{"formula": "WRuSi", "sg": "F-43m, no. 216", "xc": "PET-OMAD-S (machine-learned potential)", "polycrystalline longitudinal sound velocity [km/s]": 5.418, "shear sound speed (polycrystalline) [km/s]": 2.402, "θD^el [K]": 320.6}
{"formula": "VTiSi4", "sg": "F222, no. 22", "xc": "GGA-PBEsol", "polycrystalline longitudinal sound velocity [km/s]": 8.807, "shear sound speed (polycrystalline) [km/s]": 5.460, "θD^el [K]": 760.6}
{"formula": "AgCuIn", "sg": "F-43m, no. 216", "xc": "PET-OMat-S (machine-learned potential)", "polycrystalline longitudinal sound velocity [km/s]": 3.259, "shear sound speed (polycrystalline) [km/s]": 1.245, "θD^el [K]": 155.2}
{"formula": "tantalum (Ta)", "sg": "Im-3m, no. 229", "case": "at 8 GPa", "xc": "PET-OMAD-S (machine-learned potential)", "polycrystalline longitudinal sound velocity [km/s]": 3.718, "shear sound speed (polycrystalline) [km/s]": 1.300, "θD^el [K]": 171.3, "measured": "Ta (Im-3m) at ambient pressure: longitudinal speed of sound 4240 m/s (293 K), transverse speed of sound 2090 m/s, or 2.09 km/s (isotropic, derived from tabulated elastic moduli), Debye temperature 240 K (low-temperature value)"}
{"formula": "WNbMo2", "sg": "Fm-3m, no. 225", "xc": "MACE-MPA-0 (machine-learned potential)", "polycrystalline longitudinal sound velocity [km/s]": 6.365, "shear sound speed (polycrystalline) [km/s]": 3.213, "θD^el [K]": 422.2}
{"formula": "GaAlN2", "sg": "R-3m", "case": "+2% biaxial strain in the (11-20) plane", "xc": "GGA-PBEsol", "polycrystalline longitudinal sound velocity [km/s]": 8.643, "shear sound speed (polycrystalline) [km/s]": 5.250, "θD^el [K]": 825.4}
{"formula": "c-boron phosphide", "xc": "PET-OMAD-S (machine-learned potential)", "polycrystalline longitudinal sound velocity [km/s]": 10.60, "shear sound speed (polycrystalline) [km/s]": 6.666, "θD^el [K]": 966.9, "measured": "Debye temperature 980 K (sphalerite, approximate)"}
{"formula": "D03 TaW3", "xc": "GGA-PBEsol", "polycrystalline longitudinal sound velocity [km/s]": 5.003, "shear sound speed (polycrystalline) [km/s]": 2.642, "θD^el [K]": 348.3}